Compound; Space group; Theory; Density [g/cm³]; Energy above competing phases [meV/atom]; Cohesive energy [eV/atom]
Li3BiS3; P21/m; r2SCAN+rVV10; 3.91; 43; 3.48